Simulation summary

At the RPBE on rescaled rev-vdW-DF2 geometries level, As in place of one Mo atom 4.6 Å below the Mo/Si-terminated tetragonal MoSi2(110) surface (remark: the same calculation in rev-vdW-DF2 missed its lab check on pure metals) shows a substitutional impurity formation energy (μ_As set by gaseous AsH3 minus 3/2 H2, μ_Mo by bulk solid Mo) of 4.71 eV. At the CCSD(T)//ωB97X-D3(BJ) level, the gas-phase DEA channel CH3CHF + e⁻ → CHF + CH3⁻ (parent molecule: 1-fluoroethyl radical) (remark: not checked against measurements) shows a thermochemical threshold at 0 K of 3.64 eV. At the transition-state theory on r2SCAN+rVV10 level, tricarbonyl(cycloheptatriene)molybdenum adsorbed on a full inhibitor layer of aniline (bound by aniline → C6H6N* + ½ H2; 2.0 per nm²), less one molecule per cell, on W (110), bare (lateral cell area: 1.48 nm²) (remark: not checked against measurements; the adsorbed molecule has taken so much charge that it has all but reacted; with estimated vibrations) shows an Arrhenius activation energy Ea,des for desorption of the intact molecule, T = 250 °C of 6.18 eV, a log10 of the desorption prefactor of the molecularly adsorbed species in s⁻¹ at 250 °C of 21.6, a decadic logarithm of the molecular desorption rate constant in s⁻¹ at 150 °C of -52.0, a decadic logarithm of the molecular desorption rate constant in s⁻¹ at 250 °C of -37.9 and a decadic logarithm of the molecular desorption rate constant in s⁻¹ at 350 °C of -28.3. According to HSE06-D3(BJ)//r2SCAN+rVV10, the reaction O-H* + Hf(MeCp)2Me(OMe) → O-Hf(MeCp)2Me* + MeOH (Hf(MeCp)2Me(OMe) = methoxo(methyl)bis(methylcyclopentadienyl)hafnium) at a full inhibitor layer of trimethoxy(propyl)silane (bound by Si(nPr)(OMe)3 + H* → SiC5H13O2* + CH4O; 2.5 per nm²), less one molecule per cell, on amorphous HfO2 surface with an OH density of 6.7 nm⁻² (lateral cell area: 1.19 nm²) (remark: not checked against measurements; from a constrained structure, not a true saddle; one patch of a glass that a learned potential made; the products lie above the transition state) has a ΔE‡ relative to the separated reactants of 0.56 eV and a change in transition-state energy due to the inhibitor (inhibited − uninhibited, most favorable site on each) of 1.40 eV. At the hybrid DFT (HSE06) level, a defect pair of fluorine in an interstitial position and nitrogen incorporated on the oxygen sublattice in low quartz (silicon dioxide) (lowest-energy configuration for each charge state) (remark: the supercell may bias an open shell's anisotropy; not checked against measurements) shows a variation in defect formation energy with Fermi level at the top of the valence band, charge state +1, isotropic volume change of -1.5% of 27 meV, a variation in defect formation energy with Fermi level at the top of the valence band, charge state +1, isotropic volume change of +1.5% of -20 meV, a ΔE_form (-2% biaxial strain, (001) plane, q = +1, EF at VBM) of 68 meV, a ΔE_form (+2% biaxial strain, (001) plane, q = +1, EF at VBM) of -31 meV, a ΔE_form (-1% strain, uniaxial stress ∥ [100], q = +1, EF at VBM, most stable orientation) of 6 meV and a ΔE_form (+1% strain, uniaxial stress ∥ [100], q = +1, EF at VBM, most stable orientation) of -6 meV. At the ωB97M-V//ωB97X-D3(BJ) level, the formation of Br⁺ and CuCl by cleavage of the rearranged molecular ion CuClBr⁺ in the gas phase (remark: not checked against measurements; the double hybrid and the other functionals disagree) shows a dissociation energy at 0 K of 3.70 eV. At the RPBE//rev-vdW-DF2 level, the reaction MoOI* → MoI* + O* on Si-terminated Mo3Si(110) (remark: this method puts whole depositions too far uphill) shows a ΔE_rxn (species adsorbed separately) of 0.25 eV. At the transition-state theory on optB88-vdW//r2SCAN+rVV10 level, the reaction SiH3(NiPr2) → SiH3* + NiPr2* (SiH3(NiPr2) = (diisopropylamino)silane) at a full inhibitor layer of butanethiol (bound by BuSH → C4H9S* + ½ H2; 5.7 per nm²), less one molecule per cell, on Ru (0001), bare (1.57 nm² periodic slab, gas held at 10 Pa) (remark: not checked against measurements; from a constrained structure, not a true saddle; the final products' energy is unknown; the inhibitors move aside, over an unknown barrier; with estimated vibrations) shows a log10 of the net rate per site in s⁻¹ at 150 °C, for this reaction in the absence of competing ones of -28.7, a log10 of the net rate per site in s⁻¹ at 250 °C, for this reaction in the absence of competing ones of -23.4 and a log10 of the net rate per site in s⁻¹ at 350 °C, for this reaction in the absence of competing ones of -19.8. At the rev-vdW-DF2 on r2SCAN+rVV10 geometries level, the reaction P-O + NH3 → P-NH2 + H-O of one molecule with one P-O bond in phosphosilicate glass (PSG) with P:Si = 1:8 (Si32P4O74 model) (lowest value found among bonds of this type) (remark: barely checked against measurements; the glass is a bond-switching model; probably about 0.2 eV too low, to judge by coupled cluster on molecules; a higher saddle may lie on the way) shows a barrier height ΔE‡ relative to the infinitely separated molecule and glass of 0.92 eV. According to PBE0-D3(BJ)//ωB97X-D3(BJ), the gas-phase dissociative electron attachment e⁻ + MoCpH(CO)2 → MoCp(CO)2⁻ + H (remark: not checked against measurements; a ground state's spin is unsure) has a thermochemical threshold at 0 K of 1.04 eV. At the LAK level, hexagonal ZnPdY in P-62m (geometry optimized at the r²SCAN level) shows a ρ₀λ product along a (constant mean free path approximation) of 21.4 ×10⁻¹⁶ Ω m², a (ρ₀λ)_c, constant mean free path of 9.10 ×10⁻¹⁶ Ω m² and a ρλ product (constant mean free path, from the direction-averaged conductivity) of 14.7 ×10⁻¹⁶ Ω m². At the r2SCAN+rVV10 level, one V atom on free-standing pristine monolayer GaS (at the transition state for passing through) shows a deformation energy of the sheet of 3.31 eV. According to hybrid DFT (HSE06), a vacancy of O next to a vacancy of Zn in InGaZnO4 in P2/m (with its cations ordered, on the O site with 2 Ga + 2 Zn neighbours at a mean 1.99 Å, net spin 0 μB at charge +2 and 1 μB at charge +1, in a metastable form at charge +2) (remark: may be a broken-symmetry spin state; one charge is never the lowest (negative U); the carrier changes its orbital on the way; from an extrapolated curve; such barriers missed their lab check, and real ones can be far lower) has a ΔEb for e⁻ capture (Marcus), initial charge state +2 of 0.46 eV and a Marcus barrier height for hole trapping at the defect with charge +1 of 0.16 eV. According to rev-vdW-DF2, the band of the antisymmetric Si-H stretch of SiH2 bonded to C and Ge (one mode per cell) at the reacting site after the step SiH3CH3(g) → SiH2CH3* + H* (at neighbouring atoms of two dimers in one row (bare Ge and bare Ge)) on clean Si(001)-2×1 (2.4 nm² cell) (remark: the product may have lower forms) has a ν̃_harm of 2146 cm^-1. According to RPBE//r2SCAN+rVV10, the reaction 1/2 N2(g) → N(surface) on initially unpassivated molybdenum (110) surface with nitrogen adsorbed to an areal density of 7.2 atoms/nm² (lateral cell area of 0.84 nm²) (remark: r2SCAN+rVV10 missed its lab check) has a mean reaction energy between zero coverage and this coverage of -1.32 eV and a coverage-averaged reaction energy, 4.8 nm⁻² → this coverage of -1.10 eV. At the r2SCAN with spin–orbit coupling + Boltzmann transport with a constant mean free path level, hexagonal OsTiP in P-62m (geometry optimized at the r²SCAN level) (remark: the same calculation in r2SCAN missed its lab check; so anisotropic that a polycrystal's value can lie far from the mean) shows an apparent carrier density 1/(e·abs(⟨RH⟩)) at 295 K of 2.49 ×10²² cm⁻³ and a Hall mobility at 295 K divided by the mean free path in nm of 1.43 cm²/Vs.